formula & symmetry & system & method & remark & result \\
\hline
YScAlN$_{3}$ & P3m1, no. 156 & neutral N-site vacancy ($\mathrm{V_{N}}$) (site 2 of 6), 48-atom cell, from the pure elements & HSE & doubtful: it includes the strain energy of another functional's geometry & defect formation energy 2.84 eV \\
Ti$_{2}$BN & Cmcm, no. 63 & - & N12 & - & density of states within about 0.2 eV of the Fermi level 0.374 states/eV per atom \\
Sc$_{2}$ZnSnN$_{4}$ & Pm, no. 6 & neutral Sn-site vacancy ($\mathrm{V_{Sn}}$), 32-atom cell, from the pure elements & r²SCAN+D3(BJ) & doubtful: it includes the strain energy of another functional's geometry & defect formation energy 7.28 eV \\
MgHfSb(001) & P4/nmm, no. 129 & 22.0 Å film & LDA & - & density of states within about 0.2 eV of the Fermi level 0.305 states/eV per atom \\
ordered Hg$_{0.25}$Zn$_{0.75}$S$_{0.75}$Te$_{0.25}$ & R3m, no. 160 & neutral S-site vacancy ($\mathrm{V_{S}}$) (site 1 of 3), 32-atom cell, from the pure elements & LDA & doubtful: it includes the strain energy of another functional's geometry & defect formation energy 3.51 eV \\
YCuS2 & P3m1 & (11-20) surface, 3.9 Å film & HSE & - & computed smallest direct gap 3.153 eV \\
Ba$_{2}$SrIn(100) & I$\bar{4}$, no. 82 & 14.1 Å film & HSE & doubtful: it includes the strain energy of another functional's geometry & surface energy 0.34 J/m2 \\
SrCd$_{6}$Zn$_{2}$Ag$_{2}$ & Amm2, no. 38 & - & GGA-PBEsol & - & volume 21.0 Å³/atom \\
Cd3PbTa4O14 & R-3m & - & GGA-PBEsol & - & volume 13.0 Å³/atom \\
GeBi$_{4}$Te$_{7}$ & P$\bar{3}$m1, no. 164 & Er incorporated on the Bi sublattice ($\mathrm{Er_{Bi}}$) (site 2 of 2), 1 in 12 & rVV10 & doubtful & substitution energy -2.67 eV \\
Mo$_{2}$SnS$_{6}$ & P3m1, no. 156 & neutral Sn-on-S antisite ($\mathrm{Sn_{S}}$) (site 4 of 6), 36-atom cell, from the pure elements & PET-OMAD-S (machine-learned potential) & doubtful: it includes the strain energy of another functional's geometry & defect formation energy 2.23 eV \\
Co$_{4}$Ni(001) & Immm, no. 71 & 6.1 Å film & GGA-PBEsol & - & surface energy 2.94 J/m2 \\
Pb6S4SeTe & Cm & neutral Pb vacancy (next to 5 S), 36-atom cell, from the pure elements & r²SCAN & doubtful: it includes the strain energy of another functional's geometry & defect formation energy 2.82 eV \\
FeCoTe₄ & P2/m & freestanding sheet, 1 layer thick & rVV10 & - & net moment 0.26 μB/atom \\
MgYNi$_{2}$Si$_{2}$(10$\bar{1}$0) & P$\bar{3}$m1, no. 164 & 10.5 Å film & r²SCAN+rVV10 & - & computed band gap 0.00 eV \\
Mo$_{4}$Ni$_{3}$ & Cmmm, no. 65 & Fe incorporated on the Mo sublattice ($\mathrm{Fe_{Mo}}$) (15-fold site), 1 in 16 & HSE & doubtful & substitution energy -1.97 eV \\
MgRh$_{2}$PtB & P4/mmm, no. 123 & - & GGA-PBEsol & - & density of states within about 0.4 eV of the Fermi level 0.631 states/eV per atom \\
ordered W$_{0.25}$Mo$_{0.75}$S$_{1.5}$Se$_{0.5}$ & Imm2, no. 44 & neutral S-on-Se antisite ($\mathrm{S_{Se}}$), 24-atom cell, from the pure elements & r²SCAN+rVV10 & - & defect formation energy -0.56 eV \\
ordered SrPtAl$_{1.5}$Ga$_{0.5}$Si & C2, no. 5 & - & LDA & doubtful: it includes the strain energy of another functional's geometry & energy of mixing from SrPtAl2Si and SrPtGa2Si in the I4mm structure 2.007 meV/atom \\
LaIr$_{2}$Al$_{2}$ & - & (100)-oriented film, about 8 Å thick (on the ordered crystal's own axes), with Cd for the outermost Al & HSE & - & density of states within about 0.2 eV of the Fermi level 0.358 states/eV per atom \\
Ir4Ni & I4/m & (100) surface, 8.9 Å film & GGA-PBEsol & - & density of states within about 0.2 eV of the Fermi level 1.289 states/eV per atom \\
Cr$_{2}$Ti$_{3}$NbN$_{6}$ & P3m1, no. 156 & Mo incorporated on the Nb sublattice ($\mathrm{Mo_{Nb}}$), 1 in 4 & GGA-PBEsol & - & density of states within about 0.4 eV of the Fermi level 0.449 states/eV per atom; spin polarisation near the Fermi level 6.81 %; net spin moment of the cell 16.43 μB; largest spin moment on one atom 1.968 μB \\
ZrAu & P4/mmm, no. 123 & - & rSCAN & - & density of states within about 0.2 eV of the Fermi level 1.071 states/eV per atom; mean Fermi velocity 5.212 10⁵ m/s \\
PtAu(10$\bar{1}$0) & P6$_{3}$/mmc, no. 194 & 14.5 Å film & GGA-PBEsol & - & surface energy 1.27 J/m2 \\